monoclinic vanadium niobium oxide VNbO4 in Cm; HISS; highest spin magnetic moment among all atomic sites: 1.545 Bohr magnetons
thortveitite-type dicalcium diarsenate, S_O (site 1 of 3), 1 of 21 replaced; HSE06; a: 7.288 Å; b-axis length: 9.247 Å; lattice constant c: 4.961 Å; relative change in volume per atom: 2.308 %